Calculated properties

Ca3PtP2 in Pnma, orthorhombic | HSE06, harmonic | harmonic ZPVE at the HSE06 level 32.2 meV atom⁻¹ | HSE06 frequency of the lowest cell-doubling zone-boundary mode (imaginary modes shown as negative) 36 cm^-1 | HSE06 maximum phonon frequency ω_max 308 cm^-1 | rms vibrational amplitude of platinum along a single axis at 0 K with the HSE06 hybrid functional 0.036 Å | average force constant of platinum (HSE06) 97 N/m | rms vibrational amplitude of platinum along a single axis at 298 K with the HSE06 hybrid functional 0.098 Å